PW91 gives As₂CrO₆ (No. 162) (remark: doubtful: it includes the strain energy of another functional's geometry) a ΔHf of -1.2 eV per atom.
SCAN gives GaAlP₂ (No. 156) (remark: doubtful: it includes the strain energy of another functional's geometry) a ΔHf of -0.6 eV per atom.
vdW-DF gives InAlO₃ (No. 74) a ΔHf of -2.3 eV per atom.
GGA-PBE gives Li₂TaNbO₆ (No. 146) a ΔHf of -2.7 eV per atom.
optB88-vdW gives Co5Os (R32) (remark: doubtful: it includes the strain energy of another functional's geometry) a ΔHf of 0.1 eV per atom.
GGA-PBE gives niobium diarsenide (No. 12) (remark: doubtful: it includes the strain energy of another functional's geometry) a ΔHf of -0.5 eV per atom.
PET-OMat-S (machine-learned potential) gives Mn₂Co₂Al₃In (No. 69) a ΔHf of -0.2 eV per atom.
PET-MAD-S 1.6 (machine-learned potential) gives SnSiGe₂ (No. 160) a ΔHf of 0.1 eV per atom.
DFT-LDA gives NbVSn₂O₈ (No. 71) (remark: doubtful: it includes the strain energy of another functional's geometry) a ΔHf of -2.4 eV per atom.
r2SCAN meta-GGA predicts that InAlN₂ (No. 122) (remark: doubtful: it includes the strain energy of another functional's geometry) has a ΔHf of -0.9 eV per atom.
GGA-PBE gives NaMo₃S₃ (No. 176) a ΔHf of -0.7 eV per atom.
GGA-PBEsol predicts that K4TaNb3S12 (R3m) has a ΔHf of -1.0 eV per atom.
PET-OMat-S (machine-learned potential) gives Mg₂CdZn₂S₅ (No. 160) a ΔHf of -1.0 eV per atom.
TPSS gives Co2GeSi (P21) (remark: doubtful: it includes the strain energy of another functional's geometry) a ΔHf of -0.4 eV per atom.
MACE-MPA-0 (machine-learned potential) gives GaScAl₂O₆ (No. 146) a ΔHf of -3.0 eV per atom.
GGA-PBE predicts that anti-CdI2-type dititanium oxide (No. 164) (remark: doubtful: it includes the strain energy of another functional's geometry) has a ΔHf of -1.8 eV per atom.
r2SCAN meta-GGA predicts that Sc₅AlIn₂N₈ (No. 3) (remark: doubtful: it includes the strain energy of another functional's geometry) has a ΔHf of -1.5 eV per atom.
MACE-MPA-0 (machine-learned potential) predicts that HfZrTiSe₆ (No. 146) (remark: doubtful: it includes the strain energy of another functional's geometry) has a ΔHf of -1.2 eV per atom.
MACE-MPA-0 (machine-learned potential) gives MgZnSi₂O₆ (No. 8) a ΔHf of -2.5 eV per atom.
MACE-MPA-0 (machine-learned potential) predicts that Mg₂Zn₃O₅ (No. 44) has a ΔHf of -2.0 eV per atom.
SevenNet-0+D3(BJ) (machine-learned potential) gives Ga₄TeSe₃ (No. 10) a ΔHf of -0.5 eV per atom.
PET-OMat-S (machine-learned potential) gives a sheet of vanadium disulfide (No. 166) (1 ML) (remark: doubtful: it includes the strain energy of another functional's geometry) a ΔHf of -0.9 eV per atom.
PET-OMat-S (machine-learned potential) predicts that Ni₂GeSi (No. 11) has a ΔHf of -0.4 eV per atom.
GGA-PBE gives potassium aluminum molybdate (No. 164) a ΔHf of -2.3 eV per atom.